Computed values

cubic MgScCu4 (No. 216), neutral vacancy on the Mg sublattice (V_Mg), 48-atom cell, μ_i = μ_i(pure element) by PBEsol => E_form 1.97 eV